Simulation summary

1. unmodified HfO2(-111) in the monoclinic phase, ordered monolayer of the carboxylic acid C9H18O2 (R-COOH → RCOO* + H*, R = octyl, H* on a surface anion), grafting density 2.29 molecules/nm², 1 per simulation cell: rev-vdW-DF2 (remark: this kind of calculation missed its lab check; such tilts were far too large) inclination of the molecular tails to the surface normal 79 degrees